First-principles data

With r2SCAN+rVV10, we obtain for the (001) surface of Sr3AlSb3 (Cmce) (ending in Sr over 2 Sr) a specific surface energy of 0.5 J/m².